DFT results

Q: What does DFT-PBE give for Sr2HfTiO6 [No. 38] ((001)-plane biaxial strain: -3%, cell clamped out of plane)?
A: The mean nearest-neighbour distance is 2.064 Å, the shortest Hf nearest-neighbour distance is 1.997 Å and the distance from Hf to its farthest first-shell neighbor is 2.039 Å.

Q: What does GLLB-SC give for Ca3WO6 [No. 148] (at 16 GPa)?
A: The theoretical Eg (direct) is 5.941 eV.